Computed values

| Formula | Symmetry | Functional | Average volume per atom [A^3/atom] |
|---|---|---|---|
| Rb4KBa | P4/mmm | DFT (r2SCAN) | 86 |